{"compound": "ordered CdS0.5Se0.5(110)", "space_group": "I-42d, tetragonal", "system": "6.3 Å film", "method": "HISS", "calculated E_gap [eV]": 2.89}
{"compound": "CaWO4", "space_group": "I41/amd", "method": "r²SCAN0", "calculated widest gap in the density of states around EF [eV]": 7.190, "calculated gap between the highest occupied and lowest unoccupied levels [eV]": 7.190}
{"compound": "KTl", "space_group": "Cmce, orthorhombic", "system": "neutral potassium vacancy (next to 4 K and 6 Tl), 24-atom cell, Tl-rich", "method": "LDA", "remark": "doubtful: it includes the strain energy of another functional's geometry", "defect formation energy [eV]": 1.04}
{"compound": "Sr5CaZn6", "space_group": "C2/m, monoclinic", "system": "hafnium-on-strontium substitution (site 3 of 3), 1 in 15", "method": "r²SCAN+SOC", "D(E) averaged from about 0.4 eV below to about 0.4 eV above EF [states/eV per atom]": 0.693}
{"compound": "ordered Mg0.5Cd0.5S0.5Se0.5", "space_group": "Cm, monoclinic", "method": "r²SCAN", "unit-cell parameter a [Å]": 15.38, "lattice parameter b [Å]": 4.188, "c-axis lattice parameter [Å]": 7.231}
{"compound": "InAl4PSb4", "space_group": "I-4", "method": "PBEsol", "minimum optical phonon frequency ω_min at the Γ point (imaginary modes negative) [cm⁻¹]": 64.80}
{"compound": "Ca2VIr3", "space_group": "P6_3/mmc, hexagonal", "method": "HSE12", "D(E) averaged from about 0.4 eV below to about 0.4 eV above EF [states/eV per atom]": 0.436}
{"compound": "ordered Sn0.5Si0.5SSe", "space_group": "P1, triclinic", "method": "HSE06+D3", "unit-cell parameter a [Å]": 3.541, "lattice parameter b [Å]": 6.185, "c-axis lattice parameter [Å]": 7.097, "ρ_calc [g/cm³]": 4.531, "mean NN distance [Å]": 2.417, "average bond length from Si to its 6 closest atoms [Å]": 2.416}
{"compound": "Mg3Cd3S2Se4", "space_group": "Cm, monoclinic", "system": "bromine-on-selenium substitution (site 2 of 4), 1 in 12", "method": "HSE06", "calculated widest gap in the density of states around EF [eV]": 2.503, "calculated gap between the highest occupied and lowest unoccupied levels [eV]": 0.000}
{"compound": "ZrMo6P4", "space_group": "P-6m2", "method": "SevenNet-l3i5 (machine-learned potential)", "G_VRH [GPa]": 67.82, "VRH-averaged elastic modulus E [GPa]": 184.4, "C11 [GPa]": 291.9, "C12 [GPa]": 184.5, "C13 [GPa]": 184.4, "C33 [GPa]": 276.4}
{"compound": "Sc2ZrCo3", "space_group": "P4/mmm, tetragonal", "method": "r²SCAN", "C13 [GPa]": 60.99, "C33 [GPa]": 206.5, "C44 [GPa]": 62.68, "highest spin moment of any atom [μ_B]": 1.205, "Poisson's ratio νH in the Hill approximation": 0.249, "aggregate compressional wave velocity VP [km s⁻¹]": 5.697}
{"compound": "Mg2CdSe3", "space_group": "C2/m, monoclinic", "method": "HSE06", "remark": "doubtful: a label or description may not fit the structure that was computed", "energy of mixing ΔE_mix (reference states: CdSe and MgSe, both in space group P3121) [meV atom⁻¹]": 28.61}
{"compound": "TaWS3Se", "space_group": "P1, triclinic", "system": "indium-on-tantalum substitution (next to 6 S), 1 in 4", "method": "r²SCAN", "remark": "doubtful: the cells may differ in a second way, such as a distortion that only some of them made, so their differences needn't come from the stated change", "D(E) averaged from about 0.4 eV below to about 0.4 eV above EF [states/eV per atom]": 0.385}
{"compound": "ScCr2Te4(110)", "space_group": "C2/m, monoclinic", "system": "11.3 Å film", "method": "TM", "remark": "doubtful: it includes the strain energy of another functional's geometry", "surface energy σ [J m⁻²]": 0.72}
{"compound": "ordered Sn0.5Ge0.25Si0.25O2", "space_group": "P2/m, monoclinic", "method": "r²SCAN", "ΔHf [eV atom⁻¹]": -2.01}
{"compound": "D022 NbAl3", "space_group": "I4/mmm", "system": "Mg substituting for Nb, 1 in 9", "method": "r²SCAN", "D(E) averaged from about 0.4 eV below to about 0.4 eV above EF [states/eV per atom]": 0.189}
{"compound": "hexagonal Ni3N", "system": "tin-on-nickel substitution, 1 in 18", "method": "PBEsol", "substitutional energy [eV]": 1.59}
{"compound": "ordered InP0.25As0.75", "space_group": "Pmn2_1, orthorhombic", "system": "neutral arsenic-on-phosphorus antisite, 32-atom cell, from the pure elements", "method": "r²SCAN", "defect formation energy [eV]": -0.04}
{"compound": "NbW4Mo", "space_group": "C2/m, monoclinic", "system": "tantalum-on-tungsten substitution (next to 2 Mo, 1 Nb and 5 W), 1 in 24", "method": "r²SCAN", "remark": "doubtful", "D(E) averaged from about 0.4 eV below to about 0.4 eV above EF [states/eV per atom]": 0.426}
{"compound": "Tl3AlGa2Se4Te2", "space_group": "Cm, monoclinic", "method": "PET-OMAD-S+D3(BJ) (machine-learned potential)", "volume per atom [Å3/atom]": 27.6}
{"compound": "Y6GaSn2", "space_group": "P-62m", "system": "(10-10) surface, 14.2 Å film", "method": "r²SCAN", "mean NN distance [Å]": 3.059, "extent of the slab's atomic coordinates along the surface normal [Å]": 12.43, "shortest interatomic contact [Å]": 2.976}
{"compound": "GdPdAl", "system": "(10-10) surface slab, about 12 Å thick", "method": "HSE06", "magnetic moment [Bohr magnetons per atom]": 2.45}
{"compound": "KTlTe2", "space_group": "I4/mcm, tetragonal", "method": "vdW-DF3-opt1", "C44 [GPa]": 14.07, "Poisson's ratio νH in the Hill approximation": 0.231, "aggregate compressional wave velocity VP [km s⁻¹]": 2.517, "isotropic aggregate VS [km s⁻¹]": 1.489, "θD from the mean sound velocity [K]": 152.7}
{"compound": "La2BiO2", "space_group": "I4/mmm, tetragonal", "system": "neutral bismuth vacancy, 25-atom cell", "method": "HSE06", "D(E) averaged from about 0.4 eV below to about 0.4 eV above EF [states/eV per atom]": 0.188}